Simulation summary

* tetragonal AcAgOSe (No. 129), +1.5% biaxial strain in the (110) plane, other dimensions held: DFT (LDA) calculated direct band gap 0.903 eV